We ran ωB97M-V//r2SCAN+rVV10 on a neutral In atom on Ga's site in clean GaN(0001)-2×2 with Ga adatoms, strained by −3.0% in its plane (0.99 nm² cell) (remark: r2SCAN+rVV10 missed its lab check) and found that its segregation energy from the fifth atomic layer to the top atomic layer (a site that bears an adatom) (negative if favourable) is -0.85 eV and its E_seg (atomic layer 5 → 3, negative if favorable) is 0.00 eV.